(10-11) hexagonal CsNiI3 surface [P6_3/mmc], outermost layer I (out of CsI), subsurface Ni, CsI and 2 I, from the bulk band edges | HSE06 | ionisation energy 6.15 eV